* BeCdZnSe3 in No. 44: DFT-PBEsol volume 22 A^3/atom
* MnInAl2 in No. 139: DFT-PBEsol density of states N(E) averaged over approximately E_F ± 0.2 eV 0.377 states/eV per atom, average Fermi velocity 3.674 10⁵ m/s, degree of spin polarisation around E_F 57.46 %, largest single-site spin moment (m_max) 2.107 μB, MCA energy (positive for easy-axis anisotropy) 0.061 meV atom⁻¹, K_u 0.627 MJ/m³
* SrPtGa2Si in I4mm: DFT (LDA) calculated E_g 0.0 eV
* V2RhNi in P4/mmm: PET-OMat-S (machine-learned potential) Voigt–Reuss–Hill shear modulus 81.84 GPa, Hill-averaged Young's modulus 216.3 GPa, elastic constant C11 358.7 GPa, elastic constant C12 78.70 GPa, elastic constant C13 162.0 GPa, elastic constant C33 295.1 GPa
* VCoNiSi3 in R3m, +2.25% uniaxial strain along [1-100]: DFT (r2SCAN) median photon energy of the optical transitions 2.564 eV, total energy per atom referenced to zero strain 5.663 meV atom⁻¹, axial stress under uniaxial loading (tensile positive) 6.173 GPa
* Fe5Mn3 in No. 139: MS-B86bl density of states N(E) averaged over approximately E_F ± 0.2 eV 0.725 states/eV per atom, degree of spin polarisation around E_F 74.54 %, largest single-site spin moment (m_max) 2.412 μB
* Yb2NiPdSb2 in No. 115: SevenNet-l3i5 (machine-learned potential) elastic constant C44 14.96 GPa, Poisson's ratio (Voigt–Reuss–Hill average) 0.359, longitudinal wave speed c_L in a polycrystal 3.271 km s⁻¹, speed of sound (shear waves, polycrystal) 1.533 km s⁻¹, Debye temperature Θ_D from the average sound velocity 180.5 K
* Bi2SbSe4 in No. 74: DFT-PBEsol enthalpy of formation -0.3 eV/atom